According to optB86b-vdW on r2SCAN geometries, solute Ge atoms in tungsten semicarbide (W2C) (space group P-31m) (Δμ_i ≤ 0 and vacancy E_f ≥ 0 as the only bounds on the rich limits, no limits from other compounds) (remark: the same calculation in r2SCAN missed its lab check) has an activation energy for W-vacancy-mediated diffusion at equilibrium under W-rich conditions, referenced to the most stable site of 3.51 eV and an equilibrium activation energy Q for diffusion via W vacancies in the C-rich limit, measured from its lowest-energy site of 3.43 eV.